Calculated properties

With ωB97M-V//r2SCAN+rVV10, we obtain for HCHO adsorbed on amorphous HfO2 with 6.7 OH per nm² (coverage 0.84 per nm², intact) (remark: not checked against measurements; one small patch, and a learned potential made the glass; at best metastable, as a reacted form is lower in r2SCAN+rVV10; a bond of the surface opens) a ΔE_ads (negative means binding) of -0.85 eV.

With TASK, we obtain for oxygen vacancy near the HfSiO4/Si(001) interface (in a-HfSiO4 at a distance of 0.4 Å from interface 1, where the upper Si(001) surface meets HfSiO4, position coordinated to 1 Hf and 1 Si) (remark: one site in one model; one charge is only metastable; the same calculation in HSE06 missed its lab check) a thermodynamic transition level ε(+1/0) relative to the Si valence band maximum of -0.40 eV.

With B2GP-PLYP-D3(BJ)//ωB97X-D3(BJ), we obtain for the gas-phase dissociative ionization e⁻ + ZnH(tBu) → Zn(tBu) + H⁺ + 2 e⁻ (remark: not checked against measurements) a thermodynamic threshold (T = 0 K) of 16.65 eV.

Calculations on the reaction Al* + 3 F* + Hacnac(g) → Al vacancy + AlF2(acnac)(g) + HF(g) (acnac = 4-iminopent-2-en-2-olate) at a top Al atom (originally bonded to 3 O and 3 F) on fluorinated α-Al2O3(0001), with 15.3 F per nm² (1.37 nm² cell) with rev-vdW-DF2//r2SCAN+rVV10 (remark: r2SCAN+rVV10 missed its lab check on which materials etch) yield an overall reaction energy, normalised to the number of atoms removed of 3.06 eV.

Calculations on the product complex of the gas-phase ligand exchange Nb((CH3)3CN)(N(CH3)2)3 + AlH3 → NbH((CH3)3CN)(N(CH3)2)2 + AlH2(N(CH3)2) (singlet) with r2SCAN-D4//ωB97X-D3(BJ) (remark: not checked against measurements) yield a H(298 K) − ΣH(free reactants, 298 K) of -186.0 kJ/mol.

Calculations on the etch step (*Ge)2(*SiH)GeH + Cl2(g) → (*Ge)2GeHCl + *SiHCl (Cl2 breaking the Ge-Si dimer bond) on Si0.5Ge0.5(100)-(2×1) with one H per dimer atom (1.22 nm² supercell) with transition-state theory on HSE06-D3(BJ)//r2SCAN+rVV10 (remark: r2SCAN+rVV10 missed its lab check on barriers; a lower path may exist; one random arrangement of the alloy) yield a log10 of the rate per vacant site in s⁻¹ for barrier crossing from the gas phase, 1 Torr and 25 °C of -1.8, a log10 of the rate per vacant site in s⁻¹ for barrier crossing from the gas phase, 1 Torr and 250 °C of 0.3, a log10 of the rate per vacant site in s⁻¹ for barrier crossing from the gas phase, 1 Torr and 600 °C of 1.5, a log10 k_ads→TS (s⁻¹) at 25 °C, adsorbed state as reactant of 4.3, a log10 k_ads→TS (s⁻¹) at 250 °C, adsorbed state as reactant of 7.8 and a log10 k_ads→TS (s⁻¹) at 600 °C, adsorbed state as reactant of 9.7.

With optB86b-vdW, we obtain for rhombohedrally stacked 3L-GaSe in the AbbA BccB CaaC configuration (anion positions in capital letters, lowest atomic plane first) (remark: not checked against measurements) a vertical distance between the adjacent surface atomic planes of layers 1 and 2, counted from the bottom of 3.217 Å and a vertical distance between the adjacent surface atomic planes of layers 2 and 3, counted from the bottom of 3.217 Å.

Calculations on the aqueous cleavage of the Si-O bond of Si(OH)2-O in the ring Si(OH)2O(SiH2O) (a cluster model of strained SiO2) by F⁻ (with 3 extra explicit water molecules and 1 M etchant, via an associative route) with ωB97M-V/C-PCM//B3LYP-D4 (remark: this method missed its lab check; the change with temperature is unreliable) yield a log10 of the Eyring rate constant per bond (s⁻¹) at 80 °C and 1 M etchant of 8.3.

With transition-state theory on r2SCAN+rVV10, we obtain for bis(acetylacetonato)dioxomolybdenum adsorbed on a full inhibitor layer of acetic acid (bound by AcOH → C2H3O* + O* + ½ H2; 3.9 per nm²) on clean (110) facet of Mo (surface cell area 1.54 nm²) (remark: not checked against measurements; with estimated vibrations) an activation energy of non-dissociative desorption at 250 °C (Arrhenius) of 3.32 eV, a log₁₀ of the Arrhenius prefactor for desorption of the intact molecule, in s⁻¹, at 250 °C of 22.2, a base-10 logarithm of the rate constant for desorption of the intact molecule in s⁻¹ at 150 °C of -17.4, a base-10 logarithm of the rate constant for desorption of the intact molecule in s⁻¹ at 250 °C of -9.8 and a base-10 logarithm of the rate constant for desorption of the intact molecule in s⁻¹ at 350 °C of -4.7.

With DFT-HSE06, we obtain for N on O's site in amorphous In-Ga-Zn oxide (In:Ga:Zn = 5:1:6) (mean over sites, Fermi level at the conduction band minimum, against ½N2 and ½O2) (remark: a learned potential made the glass; not checked against measurements, and a related check on crystals missed) a formation energy of the defect in the +1 charge state of 5.15 eV and a formation energy of the defect in the -1 charge state of 4.17 eV.

Calculations on a pair of neutral Sb and Hg atoms in vacuum (zero of energy at infinitely separated atoms, lowest electronic state obtained) with scalar-relativistic LDA (remark: not checked against measurements) yield a two-body interaction energy at 1.5 Å separation of 38.01 eV, a two-body interaction energy at 1.6 Å separation of 24.43 eV, a two-body interaction energy at 1.8 Å separation of 9.731 eV, a two-body interaction energy at 2 Å separation of 3.460 eV, a two-body interaction energy at 2.2 Å separation of 0.912 eV and a two-body interaction energy at 2.4 Å separation of 0.027 eV.

Calculations on a C atom (bonded to H and 2 C, and to Ru of the surface; one of 4 alike) of intact adsorbed CpH on clean (110) surface of RuAl (adsorption density 1.00 nm⁻²) with r2SCAN+rVV10 yield a C–H bond length of 1.08 Å, a lower end of the C–C bond-length range of 1.43 Å, a largest bonded C–C distance of 1.52 Å, a C–Ru(surf) bond length of 2.19 Å and a Δz above the uppermost heavy atom of the adsorbate-free surface of 2.3 Å.

Calculations on a short-circuited W(110)/Hf0.5Zr0.5O2(001)/W(110) capacitor with a polar Pca2_1 film (8 cation planes thick, ordered alloy, bcc W strained to fit the film, abrupt single-domain model, polarization counted from cubic fluorite, with 1/2 O added for each outermost cation at its top interface, at the bottom electrode) with RPBE on r2SCAN+rVV10 geometries (remark: the same calculation in r2SCAN+rVV10 missed its lab check; includes any change in the interface's bonding) yield a switching-induced shift of the electron injection barrier (P away from minus toward the electrode) of -0.33 eV.

Calculations on a Zn atom (neighbours O at 1.91, 1.91 and 1.98 Å; H at 1.74 Å; nearest metal Zn at 3.03 Å; 1.74 Å from the defect) at an O vacancy holding one H (charge +1; as H on metal; the missing O was bonded to 3 In and 1 Zn; nearest metals Zn at 1.9 Å, In at 2.1 Å, In at 2.5 Å, In at 2.6 Å and Zn at 3.5 Å) in amorphous In-Ga-Zn-O (In:Ga:Zn = 2:1:1) with DFT-r2SCAN (remark: not checked against measurements; a learned potential made the glass; without the cell's charged background, about 0.2 eV higher per unit of positive charge; with the core hole its sign may differ) yield an initial-state Zn 1s core-level binding energy shift relative to the Zn average in the defect-free film of 0.69 eV and an initial-state Zn 1s core-level binding energy shift relative to the same atom in the defect-free structure of 0.91 eV.

Calculations on the reaction O-H* + B2H6 → O-BH2* + BH3* + H2 (with further changes of bonds) on methylated a-SiO2 (SiOCH model) with 2.8 Si-CH3 and 1.4 OH per nm² (A = 1.45 nm², P = 10 Pa) with transition-state theory on optB88-vdW//r2SCAN+rVV10 (remark: not checked against measurements; one patch of a glass that a learned potential made; other bonds change too; the slab may have a lower form) yield an EA (Arrhenius) for volatile product desorption at 250 °C of 0.12 eV and a log10 of the rate coefficient for desorption of the gaseous product in s⁻¹ at 250 °C of 11.7.

Calculations on lone Pt atom on a substrate-free pristine 1H-TaS2 single layer (as adsorbed) with rev-vdW-DF2 yield a Bader charge on the Pt atom of 0.11 e, a Hirshfeld spin population of Pt, N↑ − N↓ of 0.00 μ_B, a net magnetic moment (spin) of 0 μ_B, a shortest Pt-S distance of 2.34 Å and a shortest Pt-Ta distance of 2.77 Å.